Simulation summary

## α-quartz silica, interstitial Li atom, charge 0, spin 1/2, about C1 symmetry, nucleus: O with 2 Si at 1.61 to 1.75 Å and 1 Li at 1.86 Å, 1.75 Å from the atom with the most spin
DD-PBE0 on HSE06 geometries results
remark: this charge is never the stable one; its structure isn't quite that of the measured centre
¹⁷O isotropic hyperfine coupling constant: -9.52 MHz
anisotropic ¹⁷O hyperfine coupling constant b (A∥ = a + 2b): -0.97 MHz
¹⁷O quadrupole coupling constant: -5.30 MHz
atomic spin population (Voronoi partitioning): 0.006 electrons